crystal  case  functional  remark  0 K thermochemical threshold energy [eV]
gas-phase negative ion formation via e⁻ + AlCl2Br → AlClBr + Cl⁻  -  B2GP-PLYP-D3(BJ)//ωB97X-D3(BJ)  not checked against measurements  1.34
e + CF2CFCF2 → CF2 + C2F3+ + 2e (dissociative ionization, gas phase)  parent molecule: pentafluoroallyl radical  r²SCAN-D4//ωB97X-D3(BJ)  not checked against measurements; a ground state's spin is unsure  13.24
gas-phase dissociative ionization e⁻ + MoCpCl → MoCp + Cl⁺ + 2 e⁻  -  PBE0-D3(BJ)//ωB97X-D3(BJ)  not checked against measurements  18.25
the gas-phase dissociative electron attachment e⁻ + ZnMe(iPr) → ZnMe⁻ + iPr  -  CCSD(T)//ωB97X-D3(BJ)  not checked against measurements  1.99
electron-impact cracking of LaCl3(C2H4) gas to LaCl2(C2H4)⁺ + Cl + 2e⁻  -  r²SCAN-D4//ωB97X-D3(BJ)  not checked against measurements  10.86
the gas-phase dissociative ionization e⁻ + SnH3Cl → SnH3⁺ + Cl + 2 e⁻  -  ωB97M-V//ωB97X-D3(BJ)  not checked against measurements  11.52
gas-phase dissociative ionization e⁻ + Mo(NtBu)Br → MoBr⁺ + NtBu + 2 e⁻  -  B2GP-PLYP-D3(BJ)//ωB97X-D3(BJ)  not checked against measurements  12.87
gas-phase dissociative electron attachment e⁻ + PdCp(NH2) → Pd(NH2)⁻ + Cp  -  r²SCAN-D4//ωB97X-D3(BJ)  not checked against measurements  1.19
the gas-phase ion-pair formation e⁻ + WCp(CO)(NO) → W(CO)(NO)⁺ + Cp⁻ + e⁻  -  r²SCAN-D4//ωB97X-D3(BJ)  not checked against measurements; the double hybrid and the other functionals disagree; a ground state's spin is unsure  10.67
gas-phase negative ion formation via e⁻ + CH2FCHF2 → CH2FCF2 + H⁻  parent molecule: 1,1,2-trifluoroethane  B2GP-PLYP-D3(BJ)//ωB97X-D3(BJ)  not checked against measurements  3.70
gas-phase electron-impact dissociative ionization GaCl2(PH3) + e⁻ → Cl⁺ + GaCl(PH3) + 2e⁻  -  B2GP-PLYP-D3(BJ)//ωB97X-D3(BJ)  not checked against measurements  15.22
e + P(NH2)3 → NH2 + P(NH2)2+ + 2e (dissociative ionization, gas phase)  -  B2GP-PLYP-D3(BJ)//ωB97X-D3(BJ)  not checked against measurements  9.43